First-principles data

* Ba-Ni-Ag compound BaNi3Ag2 (P6/mmm): DFT (r2SCAN) real part ε_1 of the complex permittivity for 633 nm light -2.4, imaginary permittivity ε″ at 633 nm 18
* Nb-Ni-Al compound NbNi4Al (C2/m): DFT (r2SCAN) real part ε_1 of the complex permittivity for 633 nm light 9.4, imaginary permittivity ε″ at 633 nm 18
* erbium ruthenium silicide (Er2Ru3Si5) (Ibam): DFT (r2SCAN) real part ε_1 of the complex permittivity for 633 nm light 8.4, imaginary permittivity ε″ at 633 nm 15
* Sr-Pd-Zn compound Sr3Pd2Zn4 (C2/m): DFT (r2SCAN) real part ε_1 of the complex permittivity for 633 nm light -10, imaginary permittivity ε″ at 633 nm 9.9
* Ba-Ca-Pt compound BaCa3Pt (I4mm): r2SCAN+rVV10 real part ε_1 of the complex permittivity for 633 nm light -6.9, imaginary permittivity ε″ at 633 nm 7.7
* Ta6V7 (R-3m): DFT (r2SCAN) real part ε_1 of the complex permittivity for 633 nm light 2.3, imaginary permittivity ε″ at 633 nm 33
* Ba-Ag-Zn-Al compound Ba2AgZn3Al4 (P-4m2): DFT (r2SCAN) real part ε_1 of the complex permittivity for 633 nm light -2.0, imaginary permittivity ε″ at 633 nm 20
* Ba-Rh-Ir compound Ba2RhIr (Amm2): DFT (r2SCAN) real part ε_1 of the complex permittivity for 633 nm light 9.3, imaginary permittivity ε″ at 633 nm 17